| compound | case | functional | remark | result |
|---|---|---|---|---|
| a single Al adatom on bare TiN(111), ending in Ti | unreacted with the surface | GGA-PBEsol | the same calculation in r2SCAN+rVV10 missed its lab check; the slab's magnetism may be an artefact | atomic binding energy to the surface, referenced to the atom in vacuum (positive if bound) 3.86 eV |
| O diffusion along the symmetric tilt grain boundary of hcp Ru with boundary plane (10-13) and tilt axis [1-210] | - | r²SCAN | this method missed its lab check | O_i migration barrier, [1-210] direction 0.60 eV; O_i migration barrier, [30-3-2] direction 2.05 eV |